Computed values

Ni4TaNb4Sb3O24 (#35); r2SCAN+U; net magnetic moment: 0.0 μB/atom